Task: estimate the r2SCAN result for the NiHf6Te8(2-1-13) surface (space group R-3) (non-spin-polarized).
Answer: surface energy 0.34 J/m2

Task: estimate the r2SCAN result for the D022 TiAl3(101) surface.
Answer: surface energy 1.88 J/m2

Q: What does r2SCAN+rVV10 give for the Bi3ScS6(21-34) surface (space group R-3)?
A: The surface energy is 0.47 J/m2.

Q: What does r2SCAN give for the BiHf3N2(0001) surface (space group P63/mmc)?
A: The surface energy is 0.04 J/m2.

Task: estimate the r2SCAN+rVV10 result for the (112) surface of Mg2InNbN4 (space group I-42m) (remark: may be polar).
Answer: surface energy 2.16 J/m2

Q: What does r2SCAN+rVV10 give for the (013) surface of Pt2Cu (space group Pnma)?
A: The surface energy is 2.10 J/m2.

Task: estimate the PBEsol result for the Hf4ReZn3(100) surface (space group Pmmm).
Answer: surface energy 2.14 J/m2

Task: estimate the vdW-DF3-opt2 result for the Pb3Ta2S4(0001) surface (space group R-3m).
Answer: surface energy 0.38 J/m2

Task: estimate the r2SCAN result for the (100) surface of Lu2MgO4 (space group Fd-3m) (remark: may be polar).
Answer: surface energy 1.70 J/m2

Q: What does r2SCAN give for the Y2Zn(101) surface (space group Pnma)?
A: The surface energy is 1.21 J/m2.

Task: estimate the r2SCAN result for the LiSc3O4(101) surface (space group I4/mmm).
Answer: surface energy 1.48 J/m2

Task: estimate the r2SCAN result for the ThSiC2(112) surface (space group I-42d) (remark: may be polar).
Answer: surface energy 1.54 J/m2

Task: estimate the r2SCAN result for the (101) surface of Be2Si2SbAs3 (space group C2).
Answer: surface energy 0.98 J/m2

Q: What does r2SCAN give for the (11-20) surface of Ba13Ta16O48 (space group P-6m2)?
A: The surface energy is 0.97 J/m2.

Q: What does r2SCAN give for the CuPt-ordered GaAlAs2(10-11) surface (remark: may be polar)?
A: The surface energy is 1.00 J/m2.

Q: What does r2SCAN give for the (110) surface of Cu2HgGeSeS3 (space group Cm)?
A: The surface energy is 0.42 J/m2.

Q: What does r2SCAN give for the VRh3(111) surface (space group Pm-3m)?
A: The surface energy is 2.47 J/m2.

Task: estimate the r2SCAN result for the Mg2Ti3O8(10-12) surface (space group P63mc).
Answer: surface energy 1.21 J/m2

Task: estimate the r2SCAN result for the YZnWO5(100) surface (space group Pbam).
Answer: surface energy 0.82 J/m2

Q: What does r2SCAN+rVV10 give for the Na5WSbSe8(110) surface (space group I-4m2)?
A: The surface energy is 0.32 J/m2.

Q: What does r2SCAN give for the half-Heusler VCoGe(111) surface (non-spin-polarized)?
A: The surface energy is 2.38 J/m2.

Q: What does r2SCAN give for a (120) slab of K2(NO2)(NO3) (space group Pmn21)?
A: The surface energy is 0.15 J/m2.

Q: What does PBEsol give for the (021) surface of Ti2NbN4 (space group Cmmm)?
A: The surface energy is 1.27 J/m2.

Task: estimate the r2SCAN result for the Sc2Si2O7(001) surface (space group P43212).
Answer: surface energy 1.30 J/m2